DFT results

Within vdW-DF2, W2ZrS8 (P-3m1, No. 164) is found to have a calculated energy gap of 0.74 eV.
Within rev-vdW-DF2, ordered Zr0.5Ti0.5Se1.5Te0.5 (Cm, No. 8) is found to have an average volume per atom of 24.7 Å^3/atom.
C15 Fe2La (Fd-3m, No. 227) was studied in SevenNet-l3i5 (machine-learned potential), where its average volume per atom equals 17.3 Å^3/atom.
Pt9CrTi2 (P4/mmm, No. 123) was studied in MACE-MPA-0 (machine-learned potential), where its B_0 equals 244 GPa.